compound, space group, system, functional, result, measured
La2InTe, R-3m, (10-11) slab, DFT-r2SCAN, E_surf 0.76 J/m², -
γ′-tetrairon nitride, -, -, DFT-r2SCAN, total magnetic moment per atom 2.18 Bohr magnetons per atom, "saturation moment per atom = 1.8 μB (γ', 0 K)"